r²SCAN gives Zr₄Sb₃ (space group I-43d) an absorption cross section per particle volume (C_abs/V) for a small sphere immersed in water, 400 to 700 nm of 16 μm²/μm³ and an absorption cross section per particle volume (C_abs/V) for a small sphere immersed in water, 700 to 1350 nm of 6.1 μm²/μm³.
r²SCAN gives GaCo₆Fe (space group P-6m2) an absorption cross section per particle volume (C_abs/V) for a small sphere immersed in water, 400 to 700 nm of 12 μm²/μm³ and an absorption cross section per particle volume (C_abs/V) for a small sphere immersed in water, 700 to 1350 nm of 4.2 μm²/μm³.
r²SCAN predicts that MgNb4Pt5 (space group P4/mmm) has an absorption cross section per particle volume (C_abs/V) for a small sphere immersed in water, 400 to 700 nm of 14 μm²/μm³ and an absorption cross section per particle volume (C_abs/V) for a small sphere immersed in water, 700 to 1350 nm of 3.5 μm²/μm³.
r²SCAN gives Sn₆Pt₅Mg₄ (space group R3m) an absorption cross section per particle volume (C_abs/V) for a small sphere immersed in water, 400 to 700 nm of 31 μm²/μm³ and an absorption cross section per particle volume (C_abs/V) for a small sphere immersed in water, 700 to 1350 nm of 3.3 μm²/μm³.
r²SCAN predicts that IrSrO₃ (space group C2/c) has an absorption cross section per particle volume (C_abs/V) for a small sphere immersed in water, 400 to 700 nm of 1.9 μm²/μm³ and an absorption cross section per particle volume (C_abs/V) for a small sphere immersed in water, 700 to 1350 nm of 14 μm²/μm³.
r²SCAN predicts that ordered CaMg₀.₅Zn₀.₅ (space group P4/mmm) has an absorption cross section per particle volume (C_abs/V) for a small sphere immersed in water, 400 to 700 nm of 31 μm²/μm³ and an absorption cross section per particle volume (C_abs/V) for a small sphere immersed in water, 700 to 1350 nm of 9.0 μm²/μm³.
r²SCAN gives SnNb₆Ta (space group Pm-3) an absorption cross section per particle volume (C_abs/V) for a small sphere immersed in water, 400 to 700 nm of 12 μm²/μm³ and an absorption cross section per particle volume (C_abs/V) for a small sphere immersed in water, 700 to 1350 nm of 3.2 μm²/μm³.
r²SCAN predicts that Ir₅Ni₂Y₂ (space group R-3m) has an absorption cross section per particle volume (C_abs/V) for a small sphere immersed in water, 400 to 700 nm of 12 μm²/μm³ and an absorption cross section per particle volume (C_abs/V) for a small sphere immersed in water, 700 to 1350 nm of 3.2 μm²/μm³.
r²SCAN gives Mn₃CrV₂ (space group P4/mmm) an absorption cross section per particle volume (C_abs/V) for a small sphere immersed in water, 400 to 700 nm of 11 μm²/μm³ and an absorption cross section per particle volume (C_abs/V) for a small sphere immersed in water, 700 to 1350 nm of 6.2 μm²/μm³.
r²SCAN predicts that Al₂GaLa (space group Ama2) has an absorption cross section per particle volume (C_abs/V) for a small sphere immersed in water, 400 to 700 nm of 13 μm²/μm³ and an absorption cross section per particle volume (C_abs/V) for a small sphere immersed in water, 700 to 1350 nm of 3.4 μm²/μm³.
r²SCAN gives In₇Pt₂La (space group I4/mmm) an absorption cross section per particle volume (C_abs/V) for a small sphere immersed in water, 400 to 700 nm of 17 μm²/μm³ and an absorption cross section per particle volume (C_abs/V) for a small sphere immersed in water, 700 to 1350 nm of 4.4 μm²/μm³.
r²SCAN gives SnAg₃Ba (space group Imma) an absorption cross section per particle volume (C_abs/V) for a small sphere immersed in water, 400 to 700 nm of 26 μm²/μm³ and an absorption cross section per particle volume (C_abs/V) for a small sphere immersed in water, 700 to 1350 nm of 5.6 μm²/μm³.